Computed values

When the Li(i)⁰ defect in Ta2O5 [Cmmm] (28-atom cell, from the pure elements) is calculated with r²SCAN, the E_form is -1.33 eV.

We ran PBEsol+U on the Ge(I) defect (site 2 of 2) in a sheet of LiInI4O12 (1 in 8) (remark: doubtful) and found that its electron affinity χ is 6.29 eV.

When RhNi5Cu6(001) surface [P2/m] (12.3 Å film) is calculated with PBEsol, the total magnetic moment per atom is 0.14 Bohr magnetons per atom.

We ran HSE06 on Sc2Rh4ZnAgB [I4mm] and found that its enthalpy of formation is -0.83 eV per atom.

When Zr11TaCo2Ga4 [Amm2] is calculated with PBEsol, the DOS within ~0.4 eV of E_F is 1.022 states/eV per atom.

We ran r²SCAN on Mn4LiCo7Si4 [Immm] (close pair) and found that its DOS within ~0.4 eV of E_F is 0.331 states/eV per atom, its near-E_F spin polarization is 50.55 %, its total magnetic moment per cell is 38.71 Bohr magnetons, its maximum site-projected spin moment is 3.363 Bohr magnetons and its energy of the pair relative to the two isolated defects is -0.139 eV.

When the (110) surface of CoPt4Zn [P4/mmm] (5.8 Å film) is calculated with r²SCAN, the total magnetic moment per atom is 0.51 Bohr magnetons per atom.

We ran r²SCAN on ordered Hf0.25Zr0.75InN2 [I4mm] and found that its mass density is 8.601 g/cm3, its average nearest-neighbor distance is 2.284 Å, its a is 4.565 Å, its unit-cell edge length c is 18.97 Å, its Hf–neighbour distance averaged over the 6 closest atoms is 2.303 Å and its Zr–neighbour distance averaged over the 6 closest atoms is 2.320 Å.

When Ti6AlPb [P-3m1] is calculated with r²SCAN, the mass density is 6.178 g/cm3, the average nearest-neighbor distance is 2.850 Å, the a is 5.852 Å, the unit-cell edge length c is 9.450 Å and the Pb–neighbour distance averaged over the 12 closest atoms is 2.946 Å.

When the V(In)⁰ defect in FeNi2InC [P4/mmm] (30-atom cell) is calculated with r²SCAN (remark: not the ground state), the DOS within ~0.4 eV of E_F is 0.611 states/eV per atom and the near-E_F spin polarization is -7.54 %.

When MnFe2Co3(010) surface [Cmmm] (8.0 Å film) is calculated with LDA (remark: doubtful: it includes the strain energy of another functional's geometry), the E_surf is 3.07 J/m2.

We ran PBEsol on IrCu3(10-10) surface [P6_3/mmc] (4.5 Å film) and found that its E_surf is 1.74 J/m2.

We ran r2SCAN+SOC on the Te(S) defect (next to 1 Mo and 2 Nb) in a sheet of NbMoS2Se2 (1 in 12) and found that its DOS within ~0.4 eV of E_F is 0.463 states/eV per atom.

We ran r²SCAN on a neutral Fe vacancy in FeCo3PtNi3 [R-3m] (32-atom cell) (remark: doubtful) and found that its total magnetic moment per cell is 41.52 Bohr magnetons.

When the Sb(Se) defect (site 2 of 3) in Cd5Zn2Se3Te4 [R3m] (1 in 9) is calculated with HSE06, the calculated widest band gap in the vicinity of the Fermi level is 1.107 eV and the calculated energy of the lowest unoccupied state relative to the highest occupied state is 0.000 eV.

We ran PBEsol on Zn3Cd3SnGe5As12 [P1] and found that its calculated energy gap is 0.00 eV.

We ran PBEsol+D3(BJ) on ordered Sn0.5Si0.5O2 [P6_3] (remark: doubtful: it includes the strain energy of another functional's geometry) and found that its ΔH_mix relative to SiO2 (P6322) and SnO2 (P6322) is 3.274 meV/atom.

When the C(B) defect in V5BGe3 [P6_3/mcm] (1 in 4) is calculated with LDA (remark: doubtful: it includes the strain energy of another functional's geometry), the substitution energy is 0.35 eV.

When the (100) surface of HfGe2 [Cmcm] (7.6 Å film) is calculated with r²SCAN, the average nearest-neighbor distance is 2.616 Å, the geometric slab thickness excluding atomic radii is 6.361 Å and the shortest interatomic contact is 2.443 Å.

When the Ti(V) defect (site 1 of 2) in VSb2Se4 [P-1] (1 in 4) is calculated with vdW-DF-C09, the DOS within ~0.4 eV of E_F is 0.565 states/eV per atom, the near-E_F spin polarization is 63.96 %, the total magnetic moment per cell is 10.78 Bohr magnetons and the maximum site-projected spin moment is 2.603 Bohr magnetons.

When a nanosheet of ordered Sn0.6Ge0.4SSe [Cm] (2 layers) is calculated with HSE06+D3(BJ), the calculated minimum direct energy gap is 0.942 eV.

We ran SOGGA on a slab model of the (110) surface of TiCo2Si (about 8 Å thick) and found that its calculated energy gap is 0.00 eV.

When the Ga(Ir) defect in IrAl3 [P6_3/mmc] (5.56% Ga) is calculated with MN15-L, the DOS within ~0.4 eV of E_F is 0.204 states/eV per atom.

We ran SevenNet-l3i5 (machine-learned potential) on MnCo2Ru3 [Amm2] and found that its atomic volume is 12.6 A^3/atom.

When SrCa4Mg [P4/mmm] is calculated with PET-MAD-S 1.6 (machine-learned potential), the enthalpy of formation is -0.01 eV per atom.

We ran r²SCAN on BaScSn(100) surface [P4/nmm] (9.9 Å film) and found that its E_surf is 0.79 J/m2.

When CaAuSb(10-10) surface [P6_3mc] (8.1 Å film) is calculated with PBEsol, the ionization potential is 4.33 eV.

When lacunar spinel V4GeSe8(001) surface [F-43m] (5.0 Å film) is calculated with LDA+SOC, the calculated energy gap is 0.00 eV.

We ran MACE-MPA-0 (machine-learned potential) on the Ni(Au) defect in Y3Au2Al3 [P31m] (1 in 6) (remark: doubtful: it relaxed to a cell whose proportions differ from the given one's by over 8%) and found that its substitution energy is 0.86 eV.

We ran HSE06 on NbMoW6 [Pmmm] and found that its DOS within ~0.4 eV of E_F is 0.343 states/eV per atom.

When Ag2S3(100) surface [Fdd2] (12.0 Å film) is calculated with LDA, the ionization potential is 5.64 eV.

When Rh4CuNiAl6 [C2/m] is calculated with PET-OMat-S (machine-learned potential), the shear sound speed (polycrystalline) is 3.038 km/s and the elastic Debye temperature θ_D is 427.6 K.